- Ca and Zr co-doped wurtzite AlN (16.7% and 16.7% of cation sites, respectively), (0001) epitaxial film, -1% biaxial strain, alloy modeled by one Al32Ca8Zr8N48 SQS: r2SCAN+rVV10 average internal parameter u 0.3855
- wurtzite Zn0.67Mg0.33O with 4.17% of the anions replaced by S, stress-free, Zn32Mg16O46S2 SQS supercell, one configuration: r2SCAN+rVV10 average internal parameter u 0.3832